First-principles data

At the r2SCAN level, the (10-10) surface of CoIn8 [P-62m] (13.5 Å film) shows a DOS near EF (about ±0.2 eV) of 0.516 states/eV per atom.

At the r2SCAN level, Au substituting for Pd in PdNiGe [P4/nmm] (25% Au) shows a DOS near EF (about ±0.4 eV) of 0.378 states/eV per atom.